First-principles data

We ran optB88-vdW on rev-vdW-DF2 geometries on an ordered monolayer of the phosphonic acid C6H7O3P (R-PO(OH)2 → RPO3H* + ½ H2, R = phenyl) on clean TiC(100) surface (3.06 molecules per nm², 2 per cell) (remark: not checked against measurements) and found that its reaction energy per molecule (from the uncoated surface and the gas, negative if favourable) is -2.29 eV.
When HN(CH3)2* on ScSi(010) (Sc/Si termination, cell with c < a < b) is calculated with detailed balance with unit sticking on RPBE//rev-vdW-DF2 (remark: the same calculation in rev-vdW-DF2 missed its lab check on binding energies), the log10 of the desorption rate constant in s⁻¹ (200 °C) is 11.6, the log10 of the desorption rate constant in s⁻¹ (300 °C) is 12.4 and the log10 of the desorption rate constant in s⁻¹ (400 °C) is 12.9.
When interstitial C next to a vacancy of Al in Al3Ni (Pnma) (vacancy on the 4c Al site) is calculated with RPBE (remark: not checked against measurements), the formation energy relative to that of C's most stable site (extreme Al-rich limit, where a native defect costs no energy) is 1.51 eV, the formation energy relative to that of C's most stable site (extreme Ni-rich limit, where a native defect costs no energy) is 0.51 eV and the formation energy relative to that of C's most stable site (chemical potentials midway between their two extremes) is 0.80 eV.
We ran ωB97M-V/SMD//B3LYP-D4 on the aqueous cleavage of the Si-O bond of SiF3-OSiH3 (a cluster model of SiO2) by F⁻ (6 further explicit waters, etchant at 1 mol/L, associative path) (remark: this method missed its lab check; the change with temperature is unreliable) and found that its Gibbs energy barrier at 80 °C (largest rise from the reactants or any minimum reached first) is 30.7 kJ/mol and its log10 of the Eyring rate per bond in s⁻¹ (80 °C, 1 mol/L of etchant) is 8.3.
When the etch step (*Ge)2Ge(OH)2 + HF(g) → (*Ge)GeF(OH)2 + *GeH (HF breaking the Ge-Ge back bond; once the site has reacted with 1 H2O) on (100) germanium with a 2×1 dimer reconstruction and every dimer atom singly H-terminated (1.28 nm² cell) is calculated with r²SCAN+rVV10 (remark: not checked against measurements), the adsorption energy before reaction (negative if bound) is -0.61 eV and the reaction energy (from the separated reactants to the product) is -0.20 eV.
When the band of the bend of OH bonded to Si (mixed with the Si-O stretch of OH bonded to Si; motion of the slab's own bonds; one mode per cell) at the reacting site before the step O-H* + SiH3(NiPr2) → O-SiH3* + HNiPr2 on (101) surface of α-cristobalite SiO2 with 4.9 Q³ silanols/nm² (1.6 nm² cell) is calculated with r²SCAN+rVV10, the share of the named motion in the band is 61 %.
We ran PBEsol on HSE06 geometries on the complex formed by iron substituting for gallium and lithium substituting for gallium in GaN (charge 0, spin 5/2, about C1 symmetry, nucleus: Fe with 4 N at 1.85 to 1.95 Å, part of the defect and with the most spin) (remark: the ground state is unsure; may be spin-contaminated; not a gapped ground state in this method) and found that its net spin on the atom (in its Voronoi cell) is 3.215 electrons.
We ran B3LYP-D4/C-PCM with 12 explicit outer waters on [Pd(C2O4)(OH)(H2O)]⁻(aq) (square planar, singlet, ligand bound by 2 carboxyl O; ligand, in any protonation state: oxalate) and found that its mean bond length from Pd to the ligand's carboxyl O is 2.034 Å, its mean bond length from Pd to hydroxide is 2.000 Å, its mean bond length from Pd to water is 2.066 Å, its number of hydrogen bonds donated to the outer waters is 3 and its number of hydrogen bonds accepted from the outer waters is 6.
We ran LAK on r²SCAN geometries on Mo_Zn-doped MgZnO2 (Pmc21) at 6.25% site fraction, 1.3×10²¹ Mo/cm³ (ordered alloy, periodic array of neutral dopants, at the undoped r2SCAN lattice, site symmetry 1, no spin-orbit coupling) (remark: not checked against measurements; another form is close in energy, and other methods may prefer it; its carriers are neither clearly free nor bound) and found that its calculated mean energy of the lowest majority-spin impurity band in the gap (above the valence band edge) is 1.89 eV, its calculated bottom of the lowest majority-spin impurity band in the gap (above the valence band edge) is 1.80 eV, its calculated top of the lowest majority-spin impurity band in the gap (above the valence band edge) is 1.99 eV, its filling of the lowest majority-spin impurity band in the gap is 100 %, its share on Mo of the lowest majority-spin impurity band in the gap is 79 % and its share on Mo's neighbors of the lowest majority-spin impurity band in the gap is 16 %.
When MoO2Br2* → MoOBr2* + O* on Mo-precovered, Si-terminated Mo3Si(110) (17.7 Mo/nm²) (1.35 nm² cell) is calculated with harmonic transition-state theory on rev-vdW-DF2 (remark: this method missed its lab check on clean surfaces' barriers; the barrier may be too high, as the path starts above the reactants' lowest state; may be too fast, as any rise to the separated fragments isn't counted), the log10 of the reaction probability per collision from the gas (300 °C) is 0.0.
When an O atom (bonded to 1 In, 1 Ga and 1 Zn; to 2 In and 1 Zn without the defect; 3.59 Å from the defect) at an O vacancy holding one H (charge -1; as H on metal; the missing O was bonded to 3 In and 1 Zn; nearest metals Zn at 2.1 Å, In at 2.3 Å, In at 2.5 Å, In at 2.5 Å and In at 2.8 Å) in InGaZnO4 (amorphous, low density, 5.53 g/cm³) is calculated with r²SCAN (remark: not checked against measurements; a learned potential made the glass; it may ionize in a larger cell; metals trap two of the electrons, and in HSE06 such forms are almost never as stable as charge +1; without the cell's charged background, about 0.2 eV higher per unit of positive charge; with the core hole its sign may differ), the initial-state O 1s binding-energy shift (relative to its element's mean in the defect-free film) is -0.67 eV and the initial-state O 1s binding-energy shift (relative to the same atom without the defect) is -0.20 eV.
We ran RPBE on the complex formed by interstitial hydrogen and a copper vacancy in monoclinic CuAl (C2/m, No. 12) (vacancy on the 4i Cu site whose nearest neighbor is Al at 2.49 Å, cell with β = 125°) (remark: not checked against measurements) and found that its formation energy relative to that of H's most stable site (extreme Cu-rich limit, where a native defect costs no energy) is 0.19 eV, its formation energy relative to that of H's most stable site (extreme Al-rich limit, where a native defect costs no energy) is 0.00 eV and its formation energy relative to that of H's most stable site (chemical potentials midway between their two extremes) is 0.00 eV.
When hydrogen-assisted abstraction Ir(CH2CHCH2)3* + H* → Ir(CH2CHCH2)2* + CH3CHCH2* on Ir(211) precovered with 5.5 H per nm² (1.82 nm² cell) is calculated with RPBE//rev-vdW-DF2 (remark: only an estimate, as no saddle converged), the activation barrier from the separately adsorbed reactants is 1.32 eV.
When the aqueous cleavage of the Si-Si bond of Si(OH)2-Si on an edge of a ten-atom cage cut from silicon and capped with H, as on a (100) face (a cluster model of silicon) by HF with H3O⁺ (3 further explicit waters, etchant at 1 mol/L, its parts already together, associative path) is calculated with ωB97M-V/SMD//B3LYP-D4 (remark: this method missed its lab check), the Gibbs energy of the reactant complex relative to the separated reactants (25 °C) is 25.1 kJ/mol, the Gibbs energy of the first transition state relative to the separated reactants (Si-F forms and 2 H transfers, 25 °C) is 76.6 kJ/mol, the Gibbs energy of the intermediate relative to the separated reactants (adduct, 25 °C) is 63.9 kJ/mol, the Gibbs energy of the second transition state relative to the separated reactants (Si-Si breaks and 3 H transfers, 25 °C) is 80.5 kJ/mol and the Gibbs energy of the product complex relative to the separated reactants (25 °C) is -86.0 kJ/mol.
We ran r²SCAN+rVV10//rev-vdW-DF2 on HCOOH* → HCOO* + H* on Ru(0001) at a MeCp precoverage of 1.9 nm⁻² (1.59 nm² cell) (remark: the same calculation in rev-vdW-DF2 missed its lab check on clean surfaces' barriers; any barrier to entering the layer is left out) and found that its energy of the transition state relative to the gas-phase reactant is -0.71 eV.
When an O atom (neighbours Ga at 1.85 Å (which has 3 O), Zn at 1.93 Å (5 O), In at 2.07 Å (5 O); 2.33 Å from the defect) at an O vacancy (charge 0; the missing O was bonded to 1 In and 2 Ga; nearest metals Ga at 1.1 Å, Ga at 1.7 Å, In at 2.6 Å, In at 3.0 Å and Zn at 3.3 Å) in amorphous InGaZnO_x (In/Ga/Zn molar ratio 2/1/1) is calculated with r²SCAN ΔSCF (remark: not checked against measurements; a learned potential made the glass), the core-level O 1s binding-energy shift (relative to its element's mean in the defect-free film) is -0.18 eV.
When V_OH defect (one H inside an O vacancy) in a-Al-Sn-Zn-O with Al:Sn:Zn = 1:2:4 (mean over sites, Fermi level at the conduction band minimum, against ½O2 and ½H2) is calculated with r²SCAN (remark: a learned potential made the glass; not checked against measurements; some of its traps are shallow in r2SCAN, and may ionise in a larger cell; at some sites another trap is over 1 eV lower), the formation energy (charge -1) is 4.23 eV.
When the gas-phase dissociative ionization e⁻ + SiI(NMe2)2 → SiI(NMe2) + NMe2⁺ (rearranged) + 2 e⁻ is calculated with ωB97M-V//ωB97X-D3(BJ) (remark: not checked against measurements), the thermochemical threshold energy at 0 K is 7.66 eV.
When the intermediate in the aqueous cleavage of the Sn-O bond of Sn(OH)3-OGa(OH)2(H2O) (a cluster model of an oxide of In, Ga, Zn or Sn, such as IGZO or ITO) by HCl (3 further explicit waters, etchant at 1 mol/L, its parts already together, a path on which the metal first binds the new group; at this point: with the bond whole and a new group other than water on the metal) is calculated with B3LYP-D4/C-PCM, the Sn-O distance (bond to the leaving group) is 2.168 Å, the Sn-Cl distance (new bond) is 2.453 Å and the angle between the new bond and the bond to the leaving group is 89 degrees.
We ran HSE06 ΔSCF on r²SCAN+rVV10 geometries on a surface O atom (bonded to H and Zr; accepting an H bond from O; 0.4 Å above the adsorbate-free surface's top heavy atom) beside intact adsorbed EtCOOH on hydroxylated (-111) surface of monoclinic ZrO2 with 4.5 bridging OH groups per nm² (coverage 0.75 per nm²) (remark: its lab check passed, but had no case like this; at best metastable, as a reacted form is lower; a bond of the surface opens) and found that its core-level O 1s binding energy (from the vacuum level of the adsorbate-free surface, calibrated to one measured line) is 536.39 eV and its core-level O 1s binding-energy shift (relative to the substrate's own line) is 1.76 eV.
When the reaction Rh(EtCp)(chd)* → Rh(EtCp)* + chd* on Rh(111) precovered with 7.6 O per nm² (1.57 nm² cell, chd: 1,3-cyclohexadiene) is calculated with optB88-vdW//rev-vdW-DF2 (remark: the same calculation in rev-vdW-DF2 missed its lab check on clean surfaces' barriers; the layer has a lower arrangement that the search missed; counts from the reactant's rearranged layer; the top may be too high, as its layer is in a higher form than the reactant's; the search may have missed a lower arrangement of the layer; any barrier to entering the layer is left out; DFT didn't follow the whole path), the energy of the transition state relative to the gas-phase reactant is -0.78 eV.
We ran r²SCAN+rVV10 on the reaction O-Si(SiCl3)Cl2* + H2O → O-Si(SiCl3)Cl(OH)* + HCl (co-reactant's ligand exchange; following O-H* + Si2Cl6 → O-Si(SiCl3)Cl2* + HCl; the grafted Si is bonded to one O and two OH of the surface; SiCl3 = trichlorosilyl) on α-Al2O3(0001) hydroxylated to 15.3 bridging OH/nm² (1.37 nm² cell) (remark: the saddle may be that of another motion) and found that its zero-point correction to the activation barrier (from the adsorbed state) is 0.00 eV and its zero-point correction to the transition-state energy (relative to the separated reactants) is 0.08 eV.
We ran r²SCAN on HSE06 geometries on the complex formed by iron substituting for gallium and sulfur substituting for oxygen in monoclinic Ga2O3 (charge 0, spin 5/2, on the O site with 3 Ga at a mean 1.91 Å and the Ga site with 6 O at a mean 2.00 Å, about C1 symmetry, nucleus: O with 2 Ga at 1.84 Å and 1 Fe at 1.94 Å, 1.94 Å from the atom with the most spin) and found that its quadrupole coupling eQVzz/h of ¹⁷O is 5.44 MHz and its net spin on the atom (in its Voronoi cell) is 0.139 electrons.
When an O atom (bonded to 3 Al at 1.77 to 1.87 Å; 3.3 Å from the defect's centre; 5.4 Å into the amorphous Al2O3 from the electrode's outer plane) at an O vacancy (2.2 Å into the amorphous Al2O3 from the electrode's outer plane) in a stack of TiN(001)/a-Al2O3/TiN(001) stack is calculated with r²SCAN ΔSCF (remark: atoms' shifts narrowly missed their lab check; one small model of the interface; the stack has a lower, rebuilt form; the oxide's binding energies are probably too high), the core-level O 1s binding energy (from the Fermi level, calibrated to one measured line) is 532.56 eV.
When manganese substituting for hafnium in zircon-type HfSiO4 (charge +1, spin 2, about Cs symmetry, nucleus: O with 1 Si at 1.65 Å, 1 Mn at 1.90 Å and 1 Hf at 2.38 Å, 1.9 Å from the atom with the most spin) is calculated with DD-PBE0 on HSE06 geometries (remark: the ground state is unsure), the isotropic ¹⁷O hyperfine coupling a is 1.78 MHz, the axial ¹⁷O hyperfine coupling b (A∥ = a + 2b) is 2.70 MHz, the quadrupole coupling eQVzz/h of ¹⁷O is -5.53 MHz and the net spin on the atom (in its Voronoi cell) is -0.003 electrons.
When scission of the hafnium–oxygen bond of Hf(OH)3-OY(OH)2(H2O), a cluster model of doped or mixed HfO2, by HF in water (3 further explicit waters, etchant at 1 mol/L, a path on which the metal first binds the new group) is calculated with ωB97M-V/SMD//B3LYP-D4 (remark: this method missed its lab check; a structure keeps a stray imaginary mode; the metal has fewer neighbors than in many solids, so may react far more easily than its film; the metal may hold too few waters; ωB97M-V's barriers on metals are below measured ones; forms with a further bridge, which can be much lower, were left out), the log10 of the Eyring rate per bond in s⁻¹ (25 °C, 1 mol/L of etchant) is 2.8.
When an O atom (of a hydroxyl; neighbours Ga at 1.89 Å (which has 4 O), In at 2.33 Å (6 O), In at 2.35 Å (6 O); H at 1.003 Å; 1.0 Å from the defect) at interstitial H (charge +1; as a hydroxyl; nearest metals Ga at 2.3 Å, In at 2.4 Å, Ga at 2.6 Å, In at 3.0 Å and In at 3.4 Å) in amorphous In-Ga-O with In:Ga = 2:1 is calculated with HSE06 ΔSCF on r²SCAN geometries (remark: a learned potential made the glass; without the cell's charged background, about 0.2 eV higher per unit of positive charge), the core-level O 1s binding-energy shift (relative to its element's mean in the defect-free film) is 1.50 eV.
We ran r²SCAN on vacancy-mediated migration of nickel in cubic OsAl (Pm-3m, No. 221) (on Al's site, paired with a vacancy of Al) (remark: this method missed its lab check; an upper bound) and found that its activation energy of diffusion at a fixed vacancy concentration is 3.93 eV.
When an O atom (bonded to 3 Ga; 3.59 Å from the defect) at interstitial H (charge +1; as a hydroxyl; nearest metals Ga at 2.5 Å, Ga at 2.6 Å, Ga at 2.8 Å, Ga at 2.9 Å and In at 3.1 Å) in amorphous In-Ga-O with In:Ga = 1:2 is calculated with r²SCAN (remark: not checked against measurements; a learned potential made the glass; includes a lasting rearrangement of the glass; without the cell's charged background, about 0.2 eV higher per unit of positive charge; with the core hole its sign may differ), the initial-state O 1s binding-energy shift (relative to its element's mean in the defect-free film) is 0.00 eV and the initial-state O 1s binding-energy shift (relative to the same atom without the defect) is 0.05 eV.
When the elementary step HCOOH* → HCO* + OH* on Mo(321) at an I precoverage of 5.4 nm⁻² (1.11 nm² cell) is calculated with RPBE//rev-vdW-DF2 (remark: the layer rearranges into a higher form than its reference, and a lower one may exist; any barrier to entering the layer is left out), the energy of the transition state relative to the gas-phase reactant is 1.25 eV.
When the complex formed by carbon substituting for oxygen and an oxygen vacancy in m-HfO2 (on the O site with 4 Hf neighbours at a mean 2.20 Å and the O site with 3 Hf neighbours at a mean 2.08 Å, net spin 1 μB at charge +3 and 0 μB at charge +2, in a metastable form at charge +3) is calculated with DD-r²SCAN (remark: it has rearranged away from the named sites; one charge is never the lowest (negative U); the host also self-traps holes; such values missed their lab check), the vertical emission energy if radiative (hole capture at charge +2) is 1.47 eV and the vertical photoionization energy (hole release from charge +3) is 3.58 eV.
We ran HSE on polar Pca2₁ HfO2 with cation-site fractions of 6.25% Ca and 12.5% Nb (stress-free, one quasi-random Hf26Nb4Ca2O64 cell) (remark: not checked against measurements) and found that its mean optical permittivity is 4.53.